Computed values

Task: estimate the DFT (r2SCAN) result for the (001) surface of orthorhombic VMn₂B₄ (vanadium manganese boride) (Immm).
Answer: work function Φ 3.48 eV

Task: estimate the DFT (r2SCAN) result for the (100) surface of tetragonal PdInSb (palladium indium antimonide) (P4₂/mmc).
Answer: work function Φ 4.50 eV

Q: What does DFT (r2SCAN) give for cubic Ti-Tc-Os compound Ti₂TcOs(110) (Fm3̄m)?
A: The work function Φ is 4.54 eV.

Q: What does DFT (r2SCAN) give for hexagonal Au-Zn compound AuZn₅(101̄1) (P6̄2m)?
A: The work function Φ is 4.20 eV.

Task: estimate the DFT (PBEsol) result for tetragonal Cu-Cd-Ga compound Cu₁₅CdGa₄(115) (P4/mmm).
Answer: work function Φ 4.82 eV

Q: What does r2SCAN+rVV10 give for tetragonal HfSiP(001) (P4/nmm)?
A: The work function Φ is 5.25 eV.

Task: estimate the DFT (r2SCAN) result for the (102) surface of orthorhombic WGe₂ (tungsten germanide) (Pnma).
Answer: work function Φ 4.50 eV

Q: What does DFT (r2SCAN) give for the (131) surface of LaCu4Si2 (Cmmm)?
A: The work function Φ is 4.12 eV.